Computed values

| Crystal | Symmetry | Case | Theory | Result |
|---|---|---|---|---|
| Sc6Ta3C8 | P-31m | - | DFT (r2SCAN) | formation enthalpy -0.74 eV atom⁻¹ |
| TaFeSn | F-43m | - | DFT (r2SCAN) | formation enthalpy 0.05 eV atom⁻¹ |
| tetragonal dimolybdenum boride | I4/mcm, #140 | (101) slab | DFT (r2SCAN) | γ_surf 3.20 J/m² |
| CaTiO3 | R3c | (01-15) surface | DFT (r2SCAN) | γ_surf 1.49 J/m² |
| Hf2(CN2)N2 | P-3m1 | - | r2SCAN+rVV10 | average volume per atom 12.2 Å^3/atom |
| BeMgF₄ | I4₁/amd, #141 | - | DFT (r2SCAN) | average volume per atom 9.6 Å^3/atom |
| Na2Th3Ge3 | P63/mcm | (0001) surface | r2SCAN+rVV10 | γ_surf 0.96 J/m² |
| Hf₅Sc₂Li₂N₈ | P3̄m1, #164 | - | DFT (r2SCAN) | ρ 9.83 g/cm^3; E_compound − E_competing phases 20 meV/atom; crystal binding energy relative to isolated atoms 6.62 eV atom⁻¹; N(EF) 0.16 per eV per atom |